Computed values

HSE06+SOC run on Si/Si0.8125Ge0.1875 on Si0.75Ge0.25(001) finished: E_c(Si0.8125Ge0.1875) - E_c(Si) = 0.144 eV, E_v(Si) - E_v(Si0.8125Ge0.1875) = -0.0983 eV, computed E_g(Si) = 0.961 eV, computed E_g(Si0.8125Ge0.1875) = 1.01 eV
HSE06+SOC run on In0.1875Ga0.8125As/AlAs on GaAs(001) finished: E_c(AlAs) - E_c(In0.1875Ga0.8125As) = 0.275 eV, E_v(In0.1875Ga0.8125As) - E_v(AlAs) = 0.662 eV, computed E_g(In0.1875Ga0.8125As) = 1.03 eV, computed E_g(AlAs) = 1.97 eV
HSE06+SOC run on interface of Zn0.0625Cd0.9375Se with Cd0.5Mg0.5Se, strained to Zn0.125Cd0.875Se (001) finished: E_c(Cd0.5Mg0.5Se) - E_c(Zn0.0625Cd0.9375Se) = 0.543 eV, E_v(Zn0.0625Cd0.9375Se) - E_v(Cd0.5Mg0.5Se) = 0.385 eV, computed E_g(Zn0.0625Cd0.9375Se) = 1.41 eV, computed E_g(Cd0.5Mg0.5Se) = 2.34 eV
HSE06+SOC run on interface of Zn0.9375Cd0.0625S0.25Se0.75 with AlP, strained to GaAs0.1875P0.8125 (110) (remark: this method failed a lab check: barrier for electrons) finished: E_c(AlP) - E_c(Zn0.9375Cd0.0625S0.25Se0.75) = -0.222 eV
HSE06+SOC run on interface of In0.3125Ga0.6875As0.5625Sb0.4375 with In0.25Al0.75As, strained to In0.73Al0.27As (001) finished: E_c(In0.25Al0.75As) - E_c(In0.3125Ga0.6875As0.5625Sb0.4375) = 0.575 eV, E_v(In0.3125Ga0.6875As0.5625Sb0.4375) - E_v(In0.25Al0.75As) = 0.624 eV, computed E_g(In0.3125Ga0.6875As0.5625Sb0.4375) = 0.425 eV, computed E_g(In0.25Al0.75As) = 1.62 eV
HSE06+SOC run on InAs/In0.25Al0.75Sb on In0.875Al0.125As(001) finished: E_c(In0.25Al0.75Sb) - E_c(InAs) = 1.28 eV, E_v(InAs) - E_v(In0.25Al0.75Sb) = -0.445 eV, computed E_g(InAs) = 0.308 eV, computed E_g(In0.25Al0.75Sb) = 1.14 eV
HSE06+SOC run on In0.125Ga0.875As0.125Sb0.875/AlAs0.1875Sb0.8125 on AlAs0.1875Sb0.8125(001) finished: E_c(AlAs0.1875Sb0.8125) - E_c(In0.125Ga0.875As0.125Sb0.875) = 0.511 eV, E_v(In0.125Ga0.875As0.125Sb0.875) - E_v(AlAs0.1875Sb0.8125) = 0.551 eV, computed E_g(In0.125Ga0.875As0.125Sb0.875) = 0.430 eV, computed E_g(AlAs0.1875Sb0.8125) = 1.49 eV
HSE06+SOC run on interface of In0.1875Ga0.8125As0.3125Sb0.6875 with GaSb, strained to InAs (001) finished: E_c(GaSb) - E_c(In0.1875Ga0.8125As0.3125Sb0.6875) = 0.363 eV, E_v(In0.1875Ga0.8125As0.3125Sb0.6875) - E_v(GaSb) = -0.0927 eV, computed E_g(In0.1875Ga0.8125As0.3125Sb0.6875) = 0.340 eV, computed E_g(GaSb) = 0.610 eV
HSE06+SOC run on Zn0.9375Mg0.0625Se/In0.125Al0.875P on GaAs0.4375P0.5625(110) (remark: this method failed a lab check: barrier for electrons) finished: E_c(In0.125Al0.875P) - E_c(Zn0.9375Mg0.0625Se) = -0.167 eV
HSE06+SOC run on interface of Al0.1875Ga0.8125N with In0.1875Al0.125Ga0.6875N, strained to Al0.1875Ga0.8125N (10−10) finished: E_c(In0.1875Al0.125Ga0.6875N) - E_c(Al0.1875Ga0.8125N) = -0.545 eV, computed E_g(Al0.1875Ga0.8125N) = 3.62 eV, computed E_g(In0.1875Al0.125Ga0.6875N) = 2.83 eV
HSE06+SOC run on Zn0.4375Cd0.5625Se/Cd0.6875Mg0.3125S0.875Se0.125 on InP(001) finished: E_c(Cd0.6875Mg0.3125S0.875Se0.125) - E_c(Zn0.4375Cd0.5625Se) = 0.190 eV, E_v(Zn0.4375Cd0.5625Se) - E_v(Cd0.6875Mg0.3125S0.875Se0.125) = 0.641 eV, computed E_g(Zn0.4375Cd0.5625Se) = 1.68 eV, computed E_g(Cd0.6875Mg0.3125S0.875Se0.125) = 2.52 eV
HSE06+SOC run on interface of In0.5Al0.3125Ga0.1875As with Al0.0625Ga0.9375As0.875Sb0.125, strained to InP (001) finished: E_c(Al0.0625Ga0.9375As0.875Sb0.125) - E_c(In0.5Al0.3125Ga0.1875As) = -0.0293 eV, E_v(In0.5Al0.3125Ga0.1875As) - E_v(Al0.0625Ga0.9375As0.875Sb0.125) = -0.419 eV, computed E_g(In0.5Al0.3125Ga0.1875As) = 1.11 eV, computed E_g(Al0.0625Ga0.9375As0.875Sb0.125) = 0.666 eV
HSE06+SOC run on interface of In0.75Ga0.25As with AlSb, strained to GaSb (001) finished: E_c(AlSb) - E_c(In0.75Ga0.25As) = 1.39 eV, E_v(In0.75Ga0.25As) - E_v(AlSb) = -0.123 eV, computed E_g(In0.75Ga0.25As) = 0.194 eV, computed E_g(AlSb) = 1.46 eV
HSE06+SOC run on interface of In0.25Ga0.75As0.0625Sb0.9375 with In0.5625Al0.4375As, strained to GaSb (001) finished: E_c(In0.5625Al0.4375As) - E_c(In0.25Ga0.75As0.0625Sb0.9375) = -0.193 eV, E_v(In0.25Ga0.75As0.0625Sb0.9375) - E_v(In0.5625Al0.4375As) = 0.735 eV, computed E_g(In0.25Ga0.75As0.0625Sb0.9375) = 0.345 eV, computed E_g(In0.5625Al0.4375As) = 0.887 eV
HSE06+SOC run on Ge/GaAs0.5Sb0.5 on GaAs0.8125Sb0.1875(110) (remark: this method failed a lab check: barrier for electrons) finished: E_c(GaAs0.5Sb0.5) - E_c(Ge) = 0.332 eV
HSE06+SOC run on interface of Al0.75Ga0.25As0.5Sb0.5 with Al0.375Ga0.625As0.125Sb0.875, strained to InP (001) finished: E_c(Al0.375Ga0.625As0.125Sb0.875) - E_c(Al0.75Ga0.25As0.5Sb0.5) = -0.0195 eV, E_v(Al0.75Ga0.25As0.5Sb0.5) - E_v(Al0.375Ga0.625As0.125Sb0.875) = -0.556 eV, computed E_g(Al0.75Ga0.25As0.5Sb0.5) = 1.56 eV, computed E_g(Al0.375Ga0.625As0.125Sb0.875) = 0.982 eV
HSE06+SOC run on interface of In0.375Ga0.625As0.3125P0.6875 with AlAs0.3125P0.6875, strained to GaAs (001) finished: E_c(AlAs0.3125P0.6875) - E_c(In0.375Ga0.625As0.3125P0.6875) = -0.237 eV, E_v(In0.375Ga0.625As0.3125P0.6875) - E_v(AlAs0.3125P0.6875) = 0.506 eV, computed E_g(In0.375Ga0.625As0.3125P0.6875) = 1.61 eV, computed E_g(AlAs0.3125P0.6875) = 1.88 eV
HSE06+SOC run on interface of In0.4375Ga0.5625As with In0.3125Al0.6875As, strained to In0.25Ga0.75As (001) finished: E_c(In0.3125Al0.6875As) - E_c(In0.4375Ga0.5625As) = 0.767 eV, E_v(In0.4375Ga0.5625As) - E_v(In0.3125Al0.6875As) = 0.389 eV, computed E_g(In0.4375Ga0.5625As) = 0.747 eV, computed E_g(In0.3125Al0.6875As) = 1.90 eV
HSE06+SOC run on In0.4375Al0.5625As/In0.375Ga0.625As0.0625Sb0.9375 on In0.875Al0.125As(110) finished: E_c(In0.375Ga0.625As0.0625Sb0.9375) - E_c(In0.4375Al0.5625As) = 0.292 eV, E_v(In0.4375Al0.5625As) - E_v(In0.375Ga0.625As0.0625Sb0.9375) = -1.01 eV, computed E_g(In0.4375Al0.5625As) = 1.03 eV, computed E_g(In0.375Ga0.625As0.0625Sb0.9375) = 0.316 eV
HSE06+SOC run on In0.75Ga0.25As/In0.1875Al0.8125As0.5625Sb0.4375 on InP(001) finished: E_c(In0.1875Al0.8125As0.5625Sb0.4375) - E_c(In0.75Ga0.25As) = 1.08 eV, E_v(In0.75Ga0.25As) - E_v(In0.1875Al0.8125As0.5625Sb0.4375) = 0.0198 eV, computed E_g(In0.75Ga0.25As) = 0.448 eV, computed E_g(In0.1875Al0.8125As0.5625Sb0.4375) = 1.55 eV
HSE06+SOC run on interface of In0.125Ga0.875As0.1875Sb0.8125 with Al0.5Ga0.5As0.25Sb0.75, strained to GaSb (001) finished: E_c(Al0.5Ga0.5As0.25Sb0.75) - E_c(In0.125Ga0.875As0.1875Sb0.8125) = 0.504 eV, E_v(In0.125Ga0.875As0.1875Sb0.8125) - E_v(Al0.5Ga0.5As0.25Sb0.75) = 0.218 eV, computed E_g(In0.125Ga0.875As0.1875Sb0.8125) = 0.355 eV, computed E_g(Al0.5Ga0.5As0.25Sb0.75) = 1.08 eV
HSE06+SOC run on interface of In0.375Ga0.625As with In0.8125Al0.1875As0.0625P0.9375, strained to In0.375Ga0.625As (001) finished: E_c(In0.8125Al0.1875As0.0625P0.9375) - E_c(In0.375Ga0.625As) = 0.484 eV, E_v(In0.375Ga0.625As) - E_v(In0.8125Al0.1875As0.0625P0.9375) = 0.523 eV, computed E_g(In0.375Ga0.625As) = 0.743 eV, computed E_g(In0.8125Al0.1875As0.0625P0.9375) = 1.75 eV
HSE06+SOC run on InAs/In0.9375Ga0.0625As0.125P0.875 on InP(001) finished: E_c(In0.9375Ga0.0625As0.125P0.875) - E_c(InAs) = 0.416 eV, E_v(InAs) - E_v(In0.9375Ga0.0625As0.125P0.875) = 0.511 eV, computed E_g(InAs) = 0.319 eV, computed E_g(In0.9375Ga0.0625As0.125P0.875) = 1.25 eV
a dielectric-dependent hybrid+SOC run on β-In0.25Ga1.75O3/β-Al1.25Ga0.75O3 on β-Al0.25Ga1.75O3(−201) finished: E_c(β-Al1.25Ga0.75O3) - E_c(β-In0.25Ga1.75O3) = 1.08 eV, computed E_g(β-In0.25Ga1.75O3) = 4.90 eV, computed E_g(β-Al1.25Ga0.75O3) = 6.44 eV